Calculated properties

- Y₂ScSnC (space group P4/mmm): r²SCAN G-modulus 72.3 GPa, modulus of elasticity in tension 172 GPa, Poisson's ratio (μ) 0.19, crystallographic density Dx 5.39 g/cm³, modulus of hydrostatic compression 92.4 GPa, elastic anisotropy (universal index) 0.09
- Sr₃Pd₄Bi₂ (space group C2/m): r2SCAN+rVV10 Sr 4d PDOS at EF (states/eV/Sr atom) 0.14, Pd 4d PDOS at EF (states/eV/Pd atom) 0.14, Bi 6s PDOS at EF (states/eV/Bi atom) 0.013, Bi 6p PDOS at EF (states/eV/Bi atom) 0.27
- Gd₂YNi₃Al₃ (space group Amm2): r²SCAN Vzz(Gd) 10.0 ×10²¹ V/m², EFG asymmetry parameter η at the Gd site 0.62, absolute value of the nuclear quadrupole coupling constant of gadolinium 307 MHz, highest nuclear quadrupole resonance frequency of gadolinium 163 MHz, Vzz(Y) 2.88 ×10²¹ V/m², EFG asymmetry parameter η at the Y site 0.93
- Ag4Au5 (space group I4/mmm): r²SCAN enthalpy of formation -0.02 eV per atom